Crystal; Space group; Theory; Fermi-level DOS including spin-orbit effects [per eV per atom]
monoclinic B1 Bi1 Cr1 O5; C2/c; r²SCAN+U; 0.17